At the RPBE adsorption energies and vibrations in a desorption rate by detailed balance level, Au3Pd/Re(0001), 100 °C shows a T<sub>desorption</sub> of 210 K.